First-principles data

According to r2SCAN, a Ga atom (bonded to 4 O; 3.08 Å from the defect) at interstitial H (charge -1; as H on metal; nearest metals Zn at 1.7 Å, Ga at 1.8 Å, Zn at 2.2 Å, Ga at 2.9 Å and Ga at 3.1 Å) in low-density a-InGaZnO4 (ρ = 5.53 g/cm³) (remark: not checked against measurements; a learned potential made the glass; usually not the lowest form at this charge; without the cell's charged background, about 0.2 eV higher per unit of positive charge; with the core hole its sign may differ) has an initial-state Ga 1s core-level binding energy shift relative to the Ga average in the defect-free film of -0.06 eV and an initial-state ΔBE(Ga 1s) vs. the same atom without the defect of -0.08 eV.
At the optB88-vdW//rev-vdW-DF2 level, CHCN(a) → CH(a) + CN(a) on the cobalt (0001) surface (remark: not checked against measurements) shows a Δ_rE for separately adsorbed species of -0.41 eV.
According to r2SCAN + spin-orbit coupling + Boltzmann transport with a constant mean free path, La3Pd5Si (lanthanum palladium silicide) (Imma) (r2SCAN structure, axes a < c < b) (remark: the same calculation in r2SCAN missed its lab check) has an ordinary Hall effect (OHE) coefficient in a weak a-axis magnetic field at 295 K (negative for electrons) of -7.66 ×10⁻¹⁰ m³/C, an ordinary Hall coefficient R_0 at 295 K in a weak field parallel to b (negative for electron-like carriers) of -2.50 ×10⁻¹⁰ m³/C, a low-field ordinary Hall coefficient R_H at 295 K for B ∥ c of -4.47 ×10⁻¹⁰ m³/C and an orientationally averaged weak-field ordinary Hall coefficient at 295 K of -4.87 ×10⁻¹⁰ m³/C.
According to HSE06 on r2SCAN geometries, the basal 90° Shockley partial in AlN (P63mc) (Burgers vector 1/3⟨1-100⟩, line along ⟨11-20⟩, glide plane (0001), lowest core structure found, dipole array with cores 14 Å apart) (remark: not checked against measurements; a split core, whose energy depends on the cell) has an average line energy of the Al- and N-terminated dislocation cores, sum of core, elastic strain and fault terms of 1.593 eV/Å.
At the rev-vdW-DF2 level, surface-bound Si(CH3)3(OC(CH3)(CHC(CH3)(O))) on Cu(111) shows a zero-point energy change on adsorption (ΔZPE) of 0.02 eV, a q_Bader(ads) of -0.04 e, a Δφ on adsorption at 1.41 nm² per adsorbate of -1.19 eV and a highest harmonic vibrational frequency of the adsorbate of 3068 cm-1.
According to B3LYP-D4/C-PCM, Si–O bond cleavage in SiF3-OSiH3 (a cluster model of SiO2) by HF in aqueous solution (3 further explicit waters, etchant at 1 mol/L, associative path) (remark: this method missed its lab check) has a ΔG at 25 °C from the lower to the upper of the two points defining the ωB97M-V barrier of 35.5 kJ/mol.
According to RPBE//rev-vdW-DF2, the reaction MoCp(CO)2(NO)* → MoCp(CO)(NO)* + CO* on Mo(111) (remark: this method puts whole depositions too far uphill) has a Δ_rE for separately adsorbed species of -0.59 eV.
According to transition-state theory on optB88-vdW//r2SCAN+rVV10, the reaction Hf(OtBu)4 → C16H35HfO4* + H* (by C-H scission; Hf(OtBu)4 = tetrakis(tert-butoxo)hafnium) at a full inhibitor layer of ethanol (bound by EtOH → C2H5O* + ½ H2; 5.7 per nm²), less one molecule per cell, on bare Ru(0001) (1.57 nm² cell, gas at 10 Pa) (remark: not checked against measurements; an unconfirmed saddle; the inhibitors move aside, over an unknown barrier; with estimated vibrations) has an Arrhenius parameter E_a for the rate constant from the adsorbed state at 250 °C of 1.05 eV, a log10(k/s⁻¹) from the adsorbed state at 250 °C of 1.2, a log10(k_rev/s⁻¹) at 250 °C of 6.6 and a log10 of the reaction probability per surface collision at 250 °C of -9.4.
At the optB86b-vdW on r2SCAN geometries level, Rh diffusion by exchange with a vacancy in CuAl2 intermetallic (I4/mcm) (on Al's site, paired with a vacancy of Al) (remark: not checked against measurements; a lower resting form in this method isn't counted) shows a solute–vacancy binding energy (positive = attractive) of 0.18 eV.
According to r2SCAN, HfO2:Si (6.25 cat%) in the monoclinic P21/c phase (clamped to the polar phase's (111) plane at +1% biaxial strain, in its own lowest orientation, one quasi-random Hf30Si2O64 cell) (remark: not checked against measurements; the monoclinic phase is strongly distorted) has a smallest pseudocubic lattice constant of 5.044 Å, an intermediate pseudocubic lattice constant of 5.164 Å and a longest pseudocubic lattice constant of 5.416 Å.
According to r2SCAN, an O atom (bonded to 3 Ga; 3.65 Å from the defect) at interstitial H (charge -1; as H on metal; nearest metals Ga at 1.5 Å, Ga at 1.9 Å, Ga at 2.9 Å, Ga at 3.2 Å and Ga at 3.3 Å) in a-Ga2O3 (remark: not checked against measurements; a learned potential made the glass; usually not the lowest form at this charge; without the cell's charged background, about 0.2 eV higher per unit of positive charge; with the core hole its sign may differ) has an initial-state O 1s core-level binding energy shift relative to the O average in the defect-free film of -0.57 eV and an initial-state ΔBE(O 1s) vs. the same atom without the defect of 0.06 eV.
According to PBE0-D3(BJ)/SMD//B3LYP-D4 with 12 explicit outer waters, the dissociation of [InF2(H2O)4]⁺ into [InF2(OH)(H2O)3] and H⁺ in aqueous solution (remark: the same calculation in ωB97M-V/SMD missed its lab check; the method's mean absolute error on like measurements is 2.2 log units) has an acid ionization constant (pK_a) at 25 °C of 6.4.
According to HSE06 on r2SCAN geometries, an In atom (neighbours O at 2.04, 2.09, 2.11, 2.28 and 2.45 Å; nearest metal Ga at 2.90 Å; 3.59 Å from the defect) at an O vacancy (charge +1; the missing O was bonded to 1 In, 1 Ga and 1 Zn; nearest metals Ga at 2.1 Å, In at 2.1 Å, Zn at 2.5 Å, Zn at 3.2 Å and Ga at 3.4 Å) in amorphous In-Ga-Zn oxide (In:Ga:Zn = 1:3:6) (remark: a learned potential made the glass; this form is never the stable one in HSE06) has a site-projected s spin magnetisation (PAW sphere) of 0.002 electrons, a p spin population ρ_p inside the atom's PAW sphere of 0.000 electrons and a local d spin magnetization in the PAW sphere of 0.000 electrons.
At the B3LYP-D4/C-PCM level, the first intermediate of V–O bond scission in VO(OH)2-OVO(OH)2 (V2O5 cluster model) by H3PO4 in water (3 further explicit waters, etchant at 1 mol/L, a path on which the metal first binds the new group; at this point: with the bond whole and a new group other than water on the metal) shows a V–O distance to the leaving group of 1.825 Å.
At the PBE0-D3(BJ)/SMD//B3LYP-D4 level, the aqueous oxidation of the Si-Si bond of SiH(OH)-SiH2 in the ring SiH(OH)(SiH2)3 (a cluster model of amorphous silicon) by peracetic acid (3 further explicit waters, etchant at 1 mol/L, multistep oxidation) (remark: this method missed its lab check; in ωB97M-V/SMD it lies below a neighboring minimum, so is no barrier from that side) shows a first transition-state free energy with respect to infinitely separated reactants (silicon–oxygen bond formation and hydrogen transfer, 25 °C) of 57.4 kJ/mol.
According to LDA, vacancy-compensated La-doped ZrO2 (monoclinic, P21/c) with 12.5% La on cation sites and 3.12% vacancies on O sites (clamped to the polar phase's (001) plane at 0% biaxial strain, in its own lowest orientation, one quasi-random Zr28La4O62 cell) (remark: not checked against measurements) has an ε_r^S (static, mean) of 20.1, an out-of-plane static dielectric constant (constant strain, long axis parallel to the film normal, twofold axis perpendicular to it) of 17.7, a mean electronic dielectric constant of 5.20, a lowest principal static dielectric constant at constant strain of 17.7, an intermediate principal value of the clamped static dielectric tensor of 20.6 and a largest eigenvalue of the static dielectric tensor at fixed strain of 22.2.
At the HISS level, the H-decorated N dangling bond at an Si–N–Si site close to the Si2N2O-on-Si(001) interface (3.2 Å into the amorphous Si2N2O from interface 2) (remark: one site in one model; a lower structure may be missing; not checked against measurements) shows a binding energy with respect to atomic H (positive = exothermic binding), q = 0 → 0 of 5.22 eV, an E_b vs. free H atom (E_F = E_V of Si, positive if bound) of 5.22 eV, a hydrogen binding energy referenced to the free atom for a Fermi level in the middle of the silicon band gap (positive when bound) of 4.67 eV and a BE relative to gas-phase atomic H (E_C − E_F = 0 in Si, positive = favorable binding) of 3.97 eV.
According to ωB97M-V//ωB97X-D3(BJ), gas-phase fragmentation of the SeOF⁻ anion to SeF⁻ and atomic oxygen (remark: not checked against measurements) has a D(0 K) of 3.81 eV.
At the r2SCAN+rVV10//rev-vdW-DF2 level, CH3CH2CH3* on Hf/N-terminated HfN(100) (remark: the same calculation in rev-vdW-DF2 missed its lab check on binding energies; the program warned about an electronic state) shows an adsorption Gibbs free energy ΔG_ads(T, p) at T = 200 °C and p = 10 Pa, harmonic approximation of 0.58 eV, an adsorption Gibbs free energy ΔG_ads(T, p) at T = 300 °C and p = 10 Pa, harmonic approximation of 0.80 eV and an adsorption Gibbs free energy ΔG_ads(T, p) at T = 400 °C and p = 10 Pa, harmonic approximation of 1.02 eV.
At the r2SCAN-D4//ωB97X-D3(BJ) level, the electron-impact fragmentation of MnOF gas into the cation MnO⁺ and the atomic anion F⁻ (remark: not checked against measurements) shows a thermodynamic energy threshold E_thr at 0 K of 10.30 eV.
At the rev-vdW-DF2 level, the reaction Co(CH2CHCH2)(CO)3* → Co(CH2CHCH2)(CO)2* + CO* on Co/Si-terminated CoSi(100) precovered with 3.8 CO per nm² (1.56 nm² cell) (remark: the barrier may be too high, as the path starts above the reactants' lowest state; an earlier saddle may be higher) shows a stretched Co-C bond length in the TS geometry (bond breaking) of 2.87 Å, a ν_imag of the transition state (magnitude, slab frozen) of 118 cm-1, a net Bader charge of the adsorbate at the transition state of -0.27 e and a ZPVE correction to the forward barrier height of -0.02 eV.
According to ωB97M-V/SMD//B3LYP-D4, aqueous-phase scission of the titanium–oxygen bond in Ti(OH)3-OTi(OH)3 (a molecular model for TiO2) by the OH⁻ ion (3 further explicit waters, etchant at 1 mol/L, hydrolysis) (remark: this method missed its lab check; the metal has fewer neighbors than in many solids, so may react far more easily than its film; the metal may hold too few waters; ωB97M-V's barriers on metals are below measured ones; forms with a further bridge, which can be much lower, were left out) has a free energy of activation ΔG_act (25 °C, max. rise from reactants or any prior minimum) of 36.2 kJ/mol and a log10(k_Eyring/s⁻¹) per bond at 25 °C with 1 mol/L etchant of 6.5.
At the LAK on r2SCAN geometries level, an In atom (bonded to 6 O; to 5 O without the defect; 2.89 Å from the defect) at interstitial H (charge +1; as a hydroxyl; nearest metals In at 2.6 Å, Zn at 2.6 Å, In at 2.7 Å, In at 2.9 Å and In at 3.0 Å) in amorphous In-Zn-O with In:Zn = 1:1 (remark: such values missed their lab check, which had only other elements; a learned potential made the glass; includes a lasting rearrangement of the glass) shows a nuclear quadrupole interaction constant C_Q(¹¹⁵In) of -147 MHz.
At the harmonic transition-state theory on optB88-vdW//rev-vdW-DF2 level, HCN* dissociation to CN* + H* at the (211) surface of iridium (remark: the same calculation in rev-vdW-DF2 missed its lab check on barriers) shows a log10 k_fwd (s⁻¹) at 200 °C of 6.4, a log10 k_fwd (s⁻¹) at 300 °C of 7.4, a log10 k_fwd (s⁻¹) at 400 °C of 8.1, a 300 °C reverse rate constant per site at unit coverages, log10(k/s⁻¹) of 5.0 and a log10 of the reactive sticking probability at 300 °C of 0.0.